We ran PBEsol on Sc₄RhAu₂Ga (R3̄m) (P = 6 GPa) and found that its cell volume per atom is 17.3 A^3/atom.